First-principles data

Formula  Symmetry  Functional  Formation energy [eV per atom]
Cu2In2SnSb  R3m  MS-B86bl  -0.02